Simulation summary

At the r²SCAN+rVV10 level, Rb2GeS3 in No. 12 shows a hole mass (along b) of 2.1 m_e, a hole mass (at 4° from the normal to the ab plane) of 3.2 m_e and a hole mass (at 4° from a) of 6.1 m_e.

According to r²SCAN, Zn4RhMn in No. 71 has a bulk modulus of 132 GPa.